Simulation summary

Co2Ga2Y in I4/mmm, Ta_Y, 1 out of 5 / HSE / substitution energy: 2.89 eV
BiLuO4(010) slab in C2/c, 10.9 Å thick film / PBEsol+D3(BJ) / valence band maximum below the vacuum level: 7.02 eV
Bi5Se8(001) slab in F-43m, 11.9 Å thick film / HSE (remark: doubtful: it includes the strain energy of another functional's geometry) / E_surf: 0.12 J/m^2
BiHf3Pd3Sb2 in P-62m / LAK (remark: doubtful: it includes the strain energy of another functional's geometry) / E_mix (ref. HfPdSb and HfPdBi, both P-62m): -23.50 meV/atom